We ran r2SCAN+rVV10 on the etch step CCl4(g) → CCl3 (on 2 Ti) + Cl (on 1 Ti), where the CCl3 is held only through its Cl, with no bond from its C to the surface (CCl4 breaking its C-Cl bond) on tetragonal SrTiO<sub>3</sub>(001) exposing a bare TiO<sub>2</sub> surface plane (cell area 1.21 nm²) (remark: the saddle may be that of another motion) and found that its interatomic Cl-C distance in the activated complex (bond cleaved by the reaction) is 3.40 Å and its lower limit of the imaginary vibrational frequency at the transition state is 36 cm^-1.